Task: estimate the rev-vdW-DF2//r²SCAN+rVV10 result for the removal of one surface atom as SiCl(g) on Si(111)-(2×2) with adatoms and rest atoms, originally bare, with an adsorbed HCl density of 0.7 nm⁻² (cell area 1.53 nm²) (remark: not checked against measurements; a rebuilt layer, which a real surface needn't reach; an upper bound).
Answer: removal energy (at the easiest site found, with any ligands taken from the surface) 5.94 eV

Q: What does r²SCAN+rVV10 give for Fe_Cd in magnesium cadmium telluride Mg3CdTe4 in P-43m, No. 215 (ordered alloy)?
A: The unpaired electrons (charge +1) is 5, the unpaired electrons (charge 0) is 4, the unpaired electrons (charge -1) is 3, the local moment on the Fe atom (charge +1, in its PAW sphere) is 3.65 μB, the local moment on the Fe atom (charge 0, in its PAW sphere) is 3.44 μB and the local moment on the Fe atom (charge -1, in its PAW sphere) is 2.77 μB.